First-principles data

DFT (r2SCAN) run on interstitial O in amorphous In-Ga-Zn oxide (In:Ga:Zn = 1:3:2), charge 0, as a peroxide ion, with O bonded to Ga at 1.89 Å, In at 2.13 Å, and O bonded to Ga at 1.93 Å, In at 2.55 Å (remark: a learned potential made the glass) finished: distance between the two bonded oxygen atoms = 1.475 Å, wavenumber of the highest harmonic normal mode of the defect in a frozen host = 883 cm⁻¹, average net Bader charge on that O = -0.69 e
PBE0-D3(BJ) run on gas-phase reaction GeCl3(NHiPr) → GeHCl3 + HN=CMe2 (remark: not checked against measurements) finished: molar enthalpy of reaction, Δ_rH_m, at 298 K = 107.8 kJ mol⁻¹, reaction entropy at 298 K and 1 bar = 169 J/(mol K)
DFT (r2SCAN) run on Σ13 (431)[-111] symmetric tilt grain boundary in CsCl-type NiAl finished: largest cavity radius, center to nearest nucleus = 1.88 Å
PBEsol (partly with r²SCAN force constants) + T-matrix and Boltzmann transport run on zinc blende indium monoarsenide, substitutional hydrogen on the arsenic site, charge state +2, off-site H (interstitial–vacancy-like), free-carrier scattering neglected, defect concentration 1×10²⁰ cm⁻³, 300 K, RTA (remark: the same calculation in r2SCAN missed its lab check on dopants that give free carriers; the defect's scattering is probably a little low; the host's gap nearly or wholly closes in this functional) finished: phonon frequency at 50% thermal conductivity accumulation = 0.70 THz, phonon mean free path (MFP) at which cumulative κ reaches 50% of the total = 210 nm
HSE06-D3//r²SCAN+rVV10 run on NEt3 adsorbed on bare Cu2O(111), adsorbed as the whole molecule, 0.81 per square nanometre finished: E_ads (negative for stable adsorption) = -1.87 eV
rev-vdW-DF2 run on CHOH/Mo(110) adsorption system (remark: this method missed its lab check; some starts fell apart, so it may be short-lived) finished: formation energy w.r.t. CH4(g) + H2O(g) + H2(g) = 0.97 eV
r²SCAN+rVV10 run on SiCl4 adsorbed on bare TiC(100), coverage 0.82 per nm², intact finished: surface deformation energy = 0.39 eV, energy cost of distorting the adsorbate from its free geometry to its adsorbed geometry = 4.13 eV, interaction energy (E_int) of the distorted fragments, adsorbate and surface = -6.16 eV, adsorption energy contribution from nonlocal vdW correlation = -0.62 eV, zero-point energy change upon adsorption (ΔZPE) = 0.02 eV, highest adsorbate harmonic frequency = 789 cm⁻¹
RPBE//rev-vdW-DF2 run on the reaction (CH3)2NNH2* → N(CH3)2* + NH2* on N-terminated ε-TaN(10-11) (remark: not checked against measurements) finished: ΔE of reaction with adsorbates at infinite separation = -3.34 eV